r2SCAN with the coupling to phonons predicts that Ti4NbC3N2 (R-3m) (spin-orbit: if heavy) has a Sommerfeld coefficient γ (r2SCAN, SOC-corrected where applicable) of 9.77 mJ/(mol K²).

r2SCAN with the coupling to phonons predicts that beta1-Cu3Al (Fm-3m) has a Sommerfeld coefficient γ (r2SCAN, SOC-corrected where applicable) of 3.13 mJ/(mol K²).

Eliashberg theory (on r2SCAN's linear response, with PBEsol's spin-orbit correction) gives LiPdSb (P63/mmc) a Sommerfeld coefficient γ (r2SCAN, SOC-corrected where applicable) of 4.24 mJ/(mol K²), a Tc (anisotropic Eliashberg, r2SCAN, any SOC correction included) of 3.1 K, an EPC constant λ of 0.79, a Tc (iso. Eliashberg, r2SCAN, incl. any SOC correction) of 2.9 K, a relative width of the superconducting gap distribution on the Fermi surface in r2SCAN, with any spin-orbit coupling correction of 60 % and a clean-limit London penetration depth (r2SCAN, with any spin-orbit correction) of 45 nm.

r2SCAN with the coupling to phonons gives cubic ScZrH₆ (Pm-3) (spin-orbit: if heavy) a Sommerfeld coefficient γ (r2SCAN, SOC-corrected where applicable) of 5.99 mJ/(mol K²).

r2SCAN with the coupling to phonons predicts that CuBe (R-3m) (spin-orbit: if heavy) has a Sommerfeld coefficient γ (r2SCAN, SOC-corrected where applicable) of 2.02 mJ/(mol K²).

Eliashberg theory (on r2SCAN's linear response, with PBEsol's spin-orbit correction) predicts that rhombohedral Pt₃B₂ (R-3c) has a Sommerfeld coefficient γ (r2SCAN, SOC-corrected where applicable) of 1.92 mJ/(mol K²), a Tc (anisotropic Eliashberg, r2SCAN, any SOC correction included) of 0.0 K, an EPC constant λ of 0.23, an isotropic Eliashberg Tc of 0.0 K, a λep⟨(ħω)²⟩ in r²SCAN, including any correction for spin–orbit coupling of 193 meV² and an ω_log (r2SCAN, with any SOC correction) of 15.2 meV.

r2SCAN with the coupling to phonons gives B32 LiZn (spin-orbit: if heavy) a Sommerfeld coefficient γ (r2SCAN, SOC-corrected where applicable) of 1.99 mJ/(mol K²).

r2SCAN with the coupling to phonons gives trigonal CuTi₂BSe₂ (P3m1) (spin-orbit: if heavy) a Sommerfeld coefficient γ (r2SCAN, SOC-corrected where applicable) of 5.21 mJ/(mol K²).